Calculated properties

crystal  system  method  remark  log10 of the net rate per site in s⁻¹, ignoring competing reactions (150 °C)  log10 of the net rate per site in s⁻¹, ignoring competing reactions (250 °C)  log10 of the net rate per site in s⁻¹, ignoring competing reactions (350 °C)
amorphous SiO2 surface bearing 4.1 OH groups per nm²  reaction O-H* + Ru(tmm)(CO)3 → O-Ru(CO)3(tmm·H)* (Ru(tmm)(CO)3 = tricarbonyl(trimethylenemethane)ruthenium) at a full inhibitor layer of tris(dimethylamino)(methyl)silane (bound by SiMe(NMe2)3 + H* → SiC5H15N2* + C2H7N; 1.4 per nm²), less one molecule per cell,, 1.45 nm² supercell, gas pressure 10 Pa  transition-state theory on HSE06-D3(BJ)//r2SCAN+rVV10  not checked against measurements; one patch of a glass that a learned potential made; the product can fall back, so it assumes a further step that takes 1 s; the slab has a lower form; with estimated vibrations  -4.8  -4.4  -5.6